Computed values

crystal, symmetry, method, remark, c11 [GPa], c12 [GPa], c44 [GPa]
cubic Ti, #229, RPBE, doubtful: the cell is unstable against strain in DFT, 86.06, 110.2, 42.46